formula & system & functional & remark & stable charge with the Fermi level at the VBM of GaN [e] & stable charge with the Fermi level at the CBM of GaN [e] \\
\hline
near-interface Si dangling bond (N3 backbonds) + SH, Si3N4 on polar GaN & interface 2, GaN (000-1) (N face)/amorphous Si3N4, d = 5.1 Å into the Si3N4 & r²SCAN & one site in one model; shallow levels aren't counted; a lower structure may be missing; the passivant also bonds to other atoms; its rebonding leaves an atom further out short of a bond; its depth differs with its charge & 2 & 0.00 \\